Computed values

DFT-r2SCAN predicts that Cu4MoW3O14 in P1 has a mean W–neighbor distance (4 nearest neighbors) of 1.844 Å.